[r²SCAN+U] CuFeAu₂O₆ (C2/c): bulk-to-shear modulus ratio = 2.06, longitudinal wave speed cL = 5.13 km s⁻¹, transverse wave speed cT = 2.79 km s⁻¹, mean sound velocity vm = 3.11 km s⁻¹, θD = 409 K, minimum phonon thermal conductivity = 1.2 W/(m·K)
[r²SCAN] Tm₃Rh₃Ga₈ (Immm) (remark: metallic, and in good metals electrons carry most of the heat): bulk-to-shear modulus ratio = 2.05, longitudinal wave speed cL = 4.37 km s⁻¹, transverse wave speed cT = 2.37 km s⁻¹, mean sound velocity vm = 2.65 km s⁻¹, θD = 304 K, minimum phonon thermal conductivity = 0.75 W/(m·K)
[r²SCAN] CaY₂ (I4/mmm) (remark: metallic, and in good metals electrons carry most of the heat): bulk-to-shear modulus ratio = 1.97, longitudinal wave speed cL = 3.86 km s⁻¹, transverse wave speed cT = 2.12 km s⁻¹, mean sound velocity vm = 2.36 km s⁻¹, θD = 213 K, minimum phonon thermal conductivity = 0.41 W/(m·K)
[r²SCAN+U] Sr₆MgW₄O₁₈ (P1): bulk-to-shear modulus ratio = 2.27, longitudinal wave speed cL = 4.75 km s⁻¹, transverse wave speed cT = 2.50 km s⁻¹, mean sound velocity vm = 2.79 km s⁻¹, θD = 342 K, minimum phonon thermal conductivity = 0.91 W/(m·K)